Computed values

Au2WS4 (P-42m, tetragonal), +1.5% uniaxial strain along [110] | GW (G0W0@PBEsol) | theoretical smallest direct gap: 1.773 eV